Simulation summary

Al substituting for Zn in RuRhZnSn (F-43m) (1 in 8) was studied in r2SCAN+D3(BJ), where its density of states within about 0.4 eV of the Fermi energy equals 0.286 states/eV per atom.
Within PBEsol, YbPd5 (P6/mmm) (remark: doubtful: two programs disagree under PBEsol) is found to have a density of states within about 0.4 eV of the Fermi energy of 0.804 states/eV per atom.
W substituting for Nb in NiAs-type NbS (P63/mmc) (1 in 24) was studied in r2SCAN, where its density of states within about 0.4 eV of the Fermi energy equals 0.605 states/eV per atom.
A neutral missing Sc atom (VSc) (14-fold site) in Ag2CoSc3 (Cmmm) (36 atoms/cell) was studied in HSE06, where its density of states within about 0.4 eV of the Fermi energy equals 0.545 states/eV per atom.
Within HSEsol, Sc8Se3S4 (C2/m) is found to have a density of states within about 0.4 eV of the Fermi energy of 0.369 states/eV per atom.
Within PBEsol, a neutral Se-on-Sc antisite defect (SeSc) (site 1 of 2) in Sc6Sb3AsSe2 (C2/m) (36 atoms/cell) is found to have a density of states within about 0.4 eV of the Fermi energy of 0.417 states/eV per atom.
Within PBEsol, BaSrPbGe (C2) is found to have a density of states within about 0.4 eV of the Fermi energy of 0.454 states/eV per atom.
Within PBEsol, an Al atom occupying a Fe lattice site (AlFe) in AuPd2Fe (P4/mmm) (1 out of 8) is found to have a density of states within about 0.4 eV of the Fermi energy of 0.657 states/eV per atom, a spin polarization P close to the Fermi level of -50.48 %, a total spin moment ms of the cell of 25.2 μ_B and a maximum local spin moment of 3.096 μ_B.
A neutral Ca-on-Bi antisite (next to 6 Bi, 4 Ca and 2 In) in Ca2InBi5 (I4/mmm) (32-atom cell) was studied in GAM, where its density of states within about 0.4 eV of the Fermi energy equals 0.541 states/eV per atom.
Sc4RuCu2Ga (R-3m) was studied in TM, where its density of states within about 0.4 eV of the Fermi energy equals 0.602 states/eV per atom.
Within AM05, a Pd atom occupying a Pt lattice site (PdPt) (site 3 of 3) in Pt5Co3 (P4/mmm) (Pd doping level: 20%) is found to have a density of states within about 0.4 eV of the Fermi energy of 1.102 states/eV per atom, a spin polarization P close to the Fermi level of -48.43 %, a total spin moment ms of the cell of 7.555 μ_B and a maximum local spin moment of 1.966 μ_B.
Within LDA, Al substituting for Mg (11-fold site) in Mg4Ag2Cu (R-3m) (1 in 16) is found to have a density of states within about 0.4 eV of the Fermi energy of 0.315 states/eV per atom.